Computed values

hybrid DFT (HSE06) predicts that substitutional sulfur next to substitutional tin in diamond cubic Si (net magnetization 0 μB (q = +2), 1 μB (q = +1)) (remark: other motions may carry the capture; such barriers missed their lab check, and real ones can be far lower) has a Marcus barrier for electron capture in charge state +2 of 1.91 eV.

DFT (r2SCAN) predicts that Rh on Hf's site in monoclinic HfO2 (P21/c) (net spin 1 μB at charge -2 and 0 μB at charge -3, in a metastable form at charge -2) (remark: the host also self-traps holes; such barriers missed their lab check, and real ones can be far lower) has a ΔEb for h⁺ capture (Marcus), initial charge state -3 of 1.75 eV.

HISS predicts that Mg on Si's site next to Sn on Si's site in alpha-quartz SiO2 (P3221) (net spin 0 μB at charge 0 and 1 μB at charge -1) (remark: it has rearranged away from the named sites; a lower electronic state was found; one vibration describes it poorly; the carrier changes its orbital on the way; such barriers missed their lab check, and real ones can be far lower) has a Marcus barrier for electron capture in charge state 0 of 0.02 eV, a classical hole trapping barrier from configuration-coordinate potential energy curves, defect charge -1 before capture of 0.11 eV and a ΔEb for h⁺ capture (Marcus), initial charge state -1 of 0.01 eV.

DFT (r2SCAN) gives cobalt at the silicon position in 4H-SiC (P63mc, #186) (hexagonal Si site, spin moment 0 μB in charge state +1 and 1 μB in charge state 0) (remark: such barriers missed their lab check, and real ones can be far lower) a Marcus barrier for electron capture in charge state +1 of 1.84 eV, a classical hole trapping barrier from configuration-coordinate potential energy curves, defect charge 0 before capture of 0.22 eV and a ΔEb for h⁺ capture (Marcus), initial charge state 0 of 0.18 eV.